| crystal | space group | case | method | remark | result | experiment |
|---|---|---|---|---|---|---|
| ordered Si₀.₅Ge₀.₅ | #8 | neutral silicon on the germanium site (site 3 of 5), supercell size: 30 atoms | DFT (PBE) | - | mean outward shift of the defect site's first shell of neighbours -0.044 Å; largest shift of a host atom 0.047 Å | - |
| ordered InP₀.₅As₀.₅ | #156 | neutral phosphorus on the indium site (next to 1 As and 3 P), vs. pure elements, 36 atoms/cell | DFT (PBEsol) | doubtful | formation energy 2.12 eV | - |
| ordered GaAs₀.₅Sb₀.₅ | #156 | (112̄0)-oriented surface, d_slab = 10.6 Å | SCAN | - | calculated band gap 0.92 eV | bulk GaAs0.5Sb0.5 (alloy, F-43m): band gap 0.81 eV |
| MnCdPI | #156 | (112̄0)-oriented surface, d_slab = 7.8 Å | DFT (PBE) | doubtful: the cells may differ in a second way, such as a distortion that only some of them made, so their differences needn't come from the stated change | work function 4.71 eV | - |
| HfNF | #2 | - | DFT (PBE) | - | hole mass (harmonic mean over directions) 1.698 m_e; shear modulus (Hill average) 44.03 GPa; Young's modulus (Hill average) 116.0 GPa; Poisson's ratio (Hill average) 0.318; longitudinal speed of sound in a polycrystal 4.411 km/s | - |
| MgZn₂O₃ | #156 | (112̄0)-oriented surface, d_slab = 6.5 Å | DFT (PBEsol) | - | mean distance to the nearest neighbour 1.901 Å; distance between the film's outermost nuclei 4.879 Å; shortest distance between two atoms 1.847 Å | - |
| 2H-tungsten ditelluride | - | 2D form, thickness of 3 layers | PBE0@PBE | - | calculated smallest direct gap 2.217 eV | - |
| AlBN₂ | #160 | (112̄0)-oriented surface, d_slab = 14.2 Å | DFT (PBE) | doubtful: it includes the strain energy of another functional's geometry | surface energy 0.44 J/m2 | - |
| Ni₃Al₄ | #12 | (110)-oriented surface, d_slab = 7.2 Å | rev-vdW-DF2 | - | work function 4.27 eV | - |
| fcc tin | - | (111)-oriented surface, d_slab = 16.4 Å | PET-OMAD-S (machine-learned potential) | - | surface energy 0.37 J/m2 | Sn (I41/amd): mean surface energy 0.68 J/m² (polycrystal) |
| BaAl₄ | #139 | neutral aluminum interstitial, supercell size: 25 atoms | PBE+D4 | - | density of states within about 0.4 eV of the Fermi level 0.356 states/eV per atom | - |
| ordered W₀.₂₅Mo₀.₇₅Te₂ | #25 | neutral missing tellurium atom (site 2 of 4), supercell size: 24 atoms | optB88-vdW | - | calculated gap between filled and empty levels 0.077 eV | - |